crystal	symmetry	case	method	remark	result
molybdenum (Mo)	Im-3m	sheared along [11-1] on (123), cell otherwise free to relax	PBEsol	the same calculation in r2SCAN missed its lab check	ideal shear strength τ_max (first peak of true stress vs. strain) 18.4 GPa
non-crystalline InGaZnO4	-	O atom (bonded to 2 In and 2 Ga; 2.76 Å from the defect) at an O vacancy (charge 0; the missing O was bonded to 1 In, 1 Ga and 1 Zn; nearest metals Ga at 1.8 Å, In at 2.1 Å, Zn at 2.4 Å, Ga at 2.8 Å and Ga at 3.2 Å)	r2SCAN	such values missed their lab check; a learned potential made the glass; it may ionize in a larger cell	¹⁷O NMR quadrupolar coupling parameter C_Q 2.79 MHz; electric-field-gradient (EFG) asymmetry η 0.54
bare Ir(111)	-	surface Ir atom (bonded to 9 Ir, and to N of the adsorbate; 0.1 Å above the adsorbate-free surface's top heavy atom) beside intact adsorbed aniline, coverage 0.98 per nm²	r²SCAN ΔSCF on r²SCAN+rVV10 geometries	its lab check passed, but had no case like this	Ir 4f7/2 core-level binding energy relative to EF (calibrated against one experimental peak) 60.65 eV; binding energy offset of the iridium 4f7/2 photoemission peak from the substrate's own peak -0.16 eV; Ir 4f7/2 initial-state shift vs. the substrate line -0.24 eV; core-hole screening contribution to the Ir 4f7/2 BE shift relative to the substrate signal 0.08 eV
wurtzite AlN with In on 16.7% of the cation sites and Gd on 16.7% of the cation sites	-	stress-free, one quasi-random Al32In8Gd8N48 cell	HSE06	not checked against measurements	unit-cell parameter a 3.298 Å; c lattice parameter 5.229 Å
a rearranged form of amorphous SiO2 with F, after replacing 0.7 O per nm² by 2 F each	-	1.45 nm² cell	r²SCAN+rVV10	one patch of a glass that a learned potential made	E_HOMO of the slab's top half (vs. vacuum level) -9.23 eV; local LUMO energy in the slab's upper half (vacuum level as zero) -2.43 eV
beta-Ga2O3	C2/m	W on Ga's site, on the Ga site with 6 O neighbours at a mean 2.00 Å, net spin 1 μB at charge +2 and 2 μB at charge +1	DD-r²SCAN	the carrier changes its orbital on the way; from an extrapolated curve; such barriers missed their lab check, and real ones can be far lower	ΔEb for electron capture, q = +2 (classical, from potential energy curves along the configuration coordinate) 0.21 eV
Ru(0001), with a full layer of H in fcc hollows	-	C atom (in C3H7O; bonded to 3 H and C; one of 2 alike) of reacted acetone (turned into C3H7O (with H from the slab, on Ru)), coverage 0.99 per nm²	RPBE ΔSCF on r²SCAN+rVV10 geometries	not checked against measurements; other products may be lower; the hole is probably overscreened in this small cell	core-level C 1s binding-energy shift (relative to C bonded to 3 H and C in gaseous acetone, after adding the adsorbate-free surface's work function) -1.44 eV
amorphous Al2O3 film surface with an areal OH density of 7.2/nm²	-	reaction O-[C4H12NSi]* + MoF6 → O-MoF5* + [C4H12NSi]F at a full inhibitor layer of bis(dimethylamino)dimethylsilane (bound by SiMe2(NMe2)2 + H* → SiC4H12N* + C2H7N; 1.8 per nm²), less one molecule per cell,, 1.11 nm² supercell	r²SCAN+rVV10	not checked against measurements; from a constrained structure, not a true saddle; one patch of a glass that a learned potential made; the slab has a lower form	apparent activation energy relative to the separated reactants -0.23 eV; reaction barrier from the adsorbed state 1.03 eV